Simulation summary

With r²SCAN, we obtain for the Fe interstitial in Al$_7$BN$_8$ (space group Cm) (ordered alloy) a Bader charge of the Fe atom in charge state +3 of 1.09 e, a Bader charge of the Fe atom in charge state +2 of 1.05 e, a Bader charge of the Fe atom in charge state +1 of 0.75 e, a Bader charge of the Fe atom in charge state 0 of 0.68 e and a Bader charge of the Fe atom in charge state -2 of 0.53 e. Calculations on the saddle point of the gas-phase SnCl$_4$ + HN(CH$_3$)$_2$ → Sn(N(CH$_3$)$_2$)Cl$_3$ + HCl protolysis step (along the singlet reaction coordinate) with ωB97X-D3(BJ) yield an imaginary-mode wavenumber (magnitude) of 134 1/cm and an overall charge on the first reactant's atoms by Hirshfeld (stockholder) partitioning of -0.15 e. With r²SCAN, we obtain for a Ga vacancy decorated with 3 H atoms near the Al$_2$O$_3$/GaN(0001) interface (3.4 Å inside GaN from interface 1, Al$_2$O$_3$/GaN on the (0001) Ga face) (remark: one site in one model; one charge is only metastable; includes a wider rearrangement of the stack; the same calculation in HSE06 missed its lab check) a +2/0 trap level above the GaN valence band edge of -0.14 eV and a +1/0 trap level above the GaN valence band edge of -0.14 eV. With transition-state theory with Eckart tunneling on CCSD(T)//ωB97X-D3(BJ), we obtain for the abstraction reaction Ti(CH$_3$)Cl$_3$ + OH → Ti(CH$_2$)Cl$_3$ + H$_2$O in the gas phase (remark: not checked against measurements; its basis overbinds saddles with such heavy atoms, so the barrier is probably too low) a log10 k at 100 °C (high-pressure limit, k in cm³ molecule⁻¹ s⁻¹) of -13.6, a log10 k at 200 °C (high-pressure limit, k in cm³ molecule⁻¹ s⁻¹) of -13.3, a log10 k at 300 °C (high-pressure limit, k in cm³ molecule⁻¹ s⁻¹) of -13.1 and a log10 k at 400 °C (high-pressure limit, k in cm³ molecule⁻¹ s⁻¹) of -12.9. Calculations on a Zn substitutional on Ga in alpha-gallia (charge state +1, 2 unpaired electrons, free-carrier scattering neglected, defect concentration 1 × 10²⁰ cm⁻³) with PBEsol (partly with r2SCAN force constants) + T-matrix and Boltzmann transport (remark: the same calculation in r2SCAN missed its lab check on dopants that give free carriers; the defect's scattering is probably a little low; leaves out scattering by the defect's spin or reorientation; the change in the bonds probably reaches beyond the atoms calculated; sensitive to a small gap between the defect's levels) yield an average phonon-defect scattering rate at 1.5 THz due to force-constant changes only of 1.5 ns⁻¹, an average phonon-defect scattering rate at 2 THz due to force-constant changes only of 4.8 ns⁻¹, an average phonon-defect scattering rate at 3 THz due to force-constant changes only of 51 ns⁻¹, an average phonon-defect scattering rate at 4 THz due to force-constant changes only of 60 ns⁻¹, an average phonon-defect scattering rate at 6 THz due to force-constant changes only of 55 ns⁻¹ and an average phonon-defect scattering rate at 8 THz due to force-constant changes only of 120 ns⁻¹. With r2SCAN+rVV10 with HSE06 band edges, we obtain for W on Pb's site in rock-salt PbSe (space group Fm-3m) (remark: a charge may not be stable; a further charge may be stable; this method missed its lab check) a maximum stable charge state, q$_{max}$ of 4 e. Calculations on a single Ar atom inserted into amorphous TiN (in one cell, at the most stable site, with nearby atoms Ti 2.44, Ti 2.61, Ti 2.64, N 2.69 Å away, without zero-point energy) with r²SCAN (remark: not checked against measurements; the glass itself settled at a site, which makes this unsure; a most stable site has a host atom moved to another place, and a lower one may have been missed; a learned potential made the glass) yield an E$_{sol}$ at the most favorable site per atom, from gaseous Ar of 2.23 eV. Calculations on Si-C scission in SiF$_3$-C$_6$H$_5$ by H$_3$O⁺-mediated hydrolysis in water, modelling a low-k film before or after plasma exposure (3 additional explicit water molecules, 1 M etchant, associative mechanism) with ωB97M-V/C-PCM//B3LYP-D4 (remark: this method missed its lab check; probably too high, as the hydronium must stay beside the bond) yield a reactant-complex free energy at 25 °C, referenced to the free reactants of 43.0 kJ/mol, a Gibbs energy of activation Δ‡G for TS1 measured from the isolated reactants (formation of the Si-O bond, 25 °C) of 73.4 kJ/mol, a ΔG$_{IM}$ relative to the sum of the isolated reactants (adduct intermediate, T = 25 °C) of 78.9 kJ/mol, a Gibbs free energy change from the separate reactants to transition state 2 (Si–C bond rupture with 2 H transfers) at 25 °C of 158.5 kJ/mol and a relative Gibbs energy of the post-reaction complex (25 °C, separated reactants as zero) of -30.0 kJ/mol. Calculations on an O atom (bonded to H and C) of intact adsorbed EtCOOH on clean Co(0001) (adsorbed at a surface density of 1.19 × 10¹⁴ per cm²) with r2SCAN ΔSCF on r2SCAN+rVV10 geometries (remark: its lab check passed, but had no case like this) yield an O 1s binding energy (referenced to the Fermi level, calibrated to one measured line) of 533.58 eV. With rev-vdW-DF2, we obtain for the NO adlayer on the Al-terminated NiAl(100) surface (lateral cell area: 1.0 nm²) (remark: at best metastable in rev-vdW-DF2; lies above a mixture of thinner and denser layers in rev-vdW-DF2) a φ (coverage 10.0 nm⁻²) of 5.48 eV and an average QTAIM (Bader) charge per adsorbate at 10.0 nm⁻² of -2.28 e. With PBEsol on HSE06 geometries, we obtain for an O vacancy (charge 0; 4.7 Å into the amorphous Si4O5N2 from the interface; nearest its centre are Si at 1.4 Å, Si at 1.4 Å and O at 2.4 Å) in a stack of Si(001)–Si$_4$O$_5$N$_2$ interface (remark: atoms' shifts narrowly missed their lab check; one small model of the interface) an initial-state ΔBE(Si 2p) due to the defect (single atom, higher ΔBE of 2 site types 3.7 Å from defect center) of 0.09 eV, an average initial-state Si 2p BE shift due to the defect for 2 atoms 3.8 Å from its center of 0.03 eV and an initial-state N 1s binding energy shift due to the defect, for a single atom 3.8 Å from the defect centre of -0.03 eV. Calculations on an As substitutional on O in α-aluminium oxide (net spin moment: 0 μB for charge +1, 1 μB for charge 0) with HISS yield a ΔQ in the one-dimensional configuration coordinate diagram (+1/0) of 6.81 amu^½ Å and a peak atomic displacement for the +1/0 charge-state pair of 0.68 Å.